B2GP-PLYP-D3(BJ)//ωB97X-D3(BJ) predicts that gaseous SnCl2(NH3) (name: amminedichlorotin) (remark: not checked against measurements) has an IP_vert of 9.23 eV, an IP_ad of 8.79 eV, an adiabatic electron affinity (anion is a weakly bound complex of fragments) of 0.92 eV and a VDE (anion optimizes to a loose complex of fragments) of 1.93 eV.